La<sub>4</sub>SbTeSe<sub>2</sub> (Imma)
functional: r²SCAN+rVV10
formation energy: -2.0 eV atom⁻¹

BaCaCoF<sub>7</sub> (P2/c)
functional: r²SCAN+U
formation energy: -3.4 eV atom⁻¹

Ba<sub>2</sub>Pt<sub>2</sub>In<sub>3</sub>Sn (Cm)
functional: r2SCAN
formation energy: -0.8 eV atom⁻¹

Pt<sub>8</sub>In<sub>2</sub>Sb (P4/mmm)
functional: r2SCAN
formation energy: -0.4 eV atom⁻¹